Computed values

In4Ga3PAs6 (No. 160) (-1.5% uniaxial strain along [0001]) was studied in DFT-PBE, where its lattice constant a equals 4.236 Å, its lattice constant c equals 71.45 Å, its density equals 5.154 g/cm³, its mean distance to the nearest neighbour equals 2.536 Å, its shortest distance from In to its first shell of neighbours equals 2.558 Å and its longest distance from In to its first shell of neighbours equals 2.655 Å.
Within DFT-PBEsol, Mo3CrN4 (P-6m2) (-1.6% biaxial strain in the (0001) plane) is found to have a lattice constant a of 2.744 Å, a lattice constant c of 11.17 Å, a density of 9.022 g/cm³, a mean distance to the nearest neighbour of 2.083 Å, a shortest distance from N to its first shell of neighbours of 2.017 Å and a longest distance from N to its first shell of neighbours of 2.180 Å.
A two-dimensional structure of ordered WS1.5Se0.5 (-0.5% uniaxial strain in its plane, at right angles to a shortest lattice vector) was studied in DFT-PBEsol, where its lattice constant a equals 3.179 Å, its lattice constant b equals 5.469 Å, its mean distance to the nearest neighbour equals 2.415 Å, its height between the outermost atoms equals 3.295 Å, its shortest distance from S to its first shell of neighbours equals 2.389 Å and its longest distance from S to its first shell of neighbours equals 2.406 Å.
WMoGeSi3 (No. 38) was studied in DFT-PBE, where its lattice constant a equals 4.604 Å, its lattice constant b equals 4.601 Å, its lattice constant c equals 7.969 Å, its density equals 8.591 g/cm³, its mean distance to the nearest neighbour equals 2.622 Å and its shortest distance from Mo to its first shell of neighbours equals 2.642 Å.
Within PBE+U, RbMgVF6 (No. 74) is found to have a lattice constant a of 7.299 Å, a lattice constant b of 7.524 Å and a lattice constant c of 10.46 Å.
Within DFT-PBEsol, RuCo4Ni2 (No. 8) (+1.6% biaxial strain in the (010) plane) is found to have a lattice constant a of 10.99 Å, a lattice constant b of 2.458 Å, a lattice constant c of 6.187 Å, a density of 9.729 g/cm³, a mean distance to the nearest neighbour of 2.449 Å and a shortest distance from Ru to its first shell of neighbours of 2.458 Å.
MnNF (No. 31) (-1% uniaxial strain along [001]) was studied in DFT-PBEsol, where its lattice constant a equals 2.857 Å, its lattice constant b equals 9.649 Å, its lattice constant c equals 4.550 Å, its density equals 4.657 g/cm³, its mean distance to the nearest neighbour equals 1.844 Å and its shortest distance from F to its first shell of neighbours equals 1.946 Å.
Within DFT-PBE, RuPdNi2Ge4 (Pm) is found to have a lattice constant a of 5.734 Å, a lattice constant b of 3.281 Å, a lattice constant c of 6.306 Å, a density of 8.613 g/cm³, a mean distance to the nearest neighbour of 2.430 Å and a β of the conventional cell of 90.23 °.